First-principles data

IrAl in Pm-3m, I(i) defect, under 1 bar each of HI and H2, if no compound forms by RPBE on rescaled r2SCAN geometries (remark: not checked against measurements; the real crystal is probably full of vacancies, unlike this ideal one; the small cell strains the interstitial, raising its energy) -> log10 of the iodine solubility (atoms per host atom) at 100 °C -181.5, log10 of the iodine solubility (atoms per host atom) at 400 °C -102.9, log10 of the iodine solubility (atoms per host atom) at 800 °C -66.3
amorphous phase of In-Ga-Zn-O with 1:3:6 cation stoichiometry, In atom (bonded to 6 O; 2.77 Å from the defect) at interstitial H (charge +1; as a hydroxyl; nearest metals Zn at 2.3 Å, Zn at 2.4 Å, Zn at 2.5 Å, Zn at 2.6 Å and In at 2.8 Å) by HSE06 on r2SCAN geometries (remark: such values missed their lab check, which had only other elements; a learned potential made the glass; includes a lasting rearrangement of the glass) -> indium-115 quadrupolar coupling C_Q 246 MHz
gaseous RuH(CH3O)Cl2(CO)2 by r2SCAN-D4//ωB97X-D3(BJ) -> singlet–triplet gap (ET − ES) 18.6 kJ mol⁻¹
RuSi in Pm-3m, vacancy-mediated Cu diffusion, on Si's site, paired with a vacancy of Si, rich limits set by the pure elements or spontaneous vacancies, ignoring other compounds by PBEsol on r2SCAN geometries (remark: the same calculation in r2SCAN missed its lab check; may not be converged with the cell's size; diffusion in real samples may be far faster) -> activation energy for diffusion including vacancy formation in the ruthenium-rich limit 2.54 eV, activation energy for diffusion including vacancy formation in the silicon-rich limit 3.46 eV
ordered Mg0.125Zn0.875Se in F-43m, Cr(Zn) defect, an ordered alloy, on the 4b site with 4 Se neighbours at a mean 2.47 Å by r2SCAN with HSE06 band edges (remark: such peaks were too low in GaN; this method missed its lab check on levels) -> free-to-bound emission peak (radiative electron capture, initial q = +1) 1.39 eV
clean Ni(100), etch step CF4(g) → CF3 (on 3 Ni) + F (on 2 Ni) (CF4 breaking its C-F bond), 0.96 nm² cell by RPBE//r2SCAN+rVV10 (remark: not checked against measurements) -> activation energy from the adsorbed state 1.64 eV, ETS − E_separated reactants 1.80 eV, reverse activation energy 1.50 eV, effective barrier, defined as the largest rise from any state to a later state 1.80 eV
hexagonal GaN, V(Ga)–Sn(Ga) center, charge 0, spin 1, about Cs symmetry, nucleus: N with 2 Ga at 1.88 Å and 1 Sn at 1.98 Å, 3.39 Å from the atom with the most spin by HSE06 -> ¹⁴N isotropic hyperfine coupling constant 2.94 MHz, dipolar hyperfine coupling T of ¹⁴N (A∥ = A_iso + 2T) 0.85 MHz, e²Qq/h (¹⁴N) -2.44 MHz, EFG asymmetry parameter η 0.61, N↑ − N↓ in the atom's Voronoi cell 0.034 electrons, s-orbital spin population in the atom's PAW sphere 0.002 electrons
reaction Ir(C2H4)2(acac)(g) → Ir(s) + 13/4 C2H4(g) + 2 CO(g) + 1/2 CH4(g), acac: acetylacetonate by optB88-vdW//rev-vdW-DF2 (remark: this method missed its lab check, putting depositions too far uphill) -> ΔEel for the reaction 2.54 eV, Gibbs free energy of reaction at 200 °C and 1 bar partial pressure of each gas -1.40 eV, Gibbs free energy of reaction at 300 °C and 1 bar partial pressure of each gas -2.14 eV, Gibbs free energy of reaction at 400 °C and 1 bar partial pressure of each gas -2.88 eV
reaction CuI* → Cu* + I* on Al-terminated θ-CuAl2(001) precovered with 6.8 CH3 per nm², 1.46 nm² cell by RPBE//rev-vdW-DF2 (remark: this method puts whole depositions too far uphill; the surface itself rearranges; the layer rearranges into a higher form than its reference, and a lower one may exist; an adsorbed atom has sunk below the surface) -> reaction energy relative to isolated adsorbed species, without coadsorbate interactions 0.17 eV
aqueous cleavage of the Si-Si bond of SiH(NH2)2-SiH3 (a cluster model of silicon-rich nitride) by F⁻, 3 further explicit waters, etchant at 1 mol/L, associative path by r2SCAN-D4/SMD//B3LYP-D4 (remark: this method missed its lab check) -> reactant-complex free energy at 25 °C, referenced to the free reactants 29.4 kJ mol⁻¹, activation free energy from the separated reactants to the first transition state (Si–F bond formation) at 25 °C 36.7 kJ mol⁻¹, relative free energy ΔG of the adduct IM1 at 25 °C (separated reactants taken as zero) 24.2 kJ mol⁻¹, Gibbs free energy of TS2 (Si–Si bond cleavage) relative to the separated reactants at 25 °C 50.7 kJ mol⁻¹, relative Gibbs energy ΔG of INT2 (bond cleaved, incoming group bound to the central atom, 25 °C, separated reactants as zero) 33.8 kJ mol⁻¹, TS3 free energy referenced to the free reactants (H transfer, 25 °C) 42.9 kJ mol⁻¹
gas-phase reaction Ru(dmbd)(CO)2 + C6H5OH → RuH(OC6H5)(dmbd)(CO)2, second reactant: a molecular model of a phenolic hydroxyl; surface modeled: an oxidised carbon mask, or a resist; dmbd: 2,3-dimethylbutadiene by ωB97X-D3(BJ) -> q_Hirshfeld(Ru) in the product 0.33 e
α-quartz SiO2(0001) surface with a geminal silanol density of 9.7 nm⁻², ordered monolayer of the aminosilane C11H19NSi (O-H* + R-SiMe2(NMe2) → O-SiMe2R* + HNMe2, R = benzyl) by optB88-vdW on rev-vdW-DF2 geometries (remark: not checked against measurements; a small difference, which magnifies errors) -> differential reaction energy per molecule from 1.95 to 2.44 molecules/nm² (negative = favorable) -1.4 eV, differential reaction energy per molecule from 2.44 to 3.25 molecules/nm² (negative = favorable) 0.7 eV